crystal; system; functional; remark; Si-N distance at the transition state (a bond that the reaction breaks) [Å]; lower bound on the transition state's imaginary frequency [cm-1]; zero-point correction to the transition-state energy (relative to the separated reactants) [eV]
bare TaN(100) (cubic, distorted); reaction SiMe2(NMe2)2 → SiMe2(NMe2)* + NMe2* (SiMe2(NMe2)2 = bis(dimethylamino)dimethylsilane), simulation cell cross-section 1.54 nm²; r2SCAN+rVV10; "a structure isn't fully relaxed; the ideal slab's distortion is peculiar to this cell"; 2.62; 61; 0.06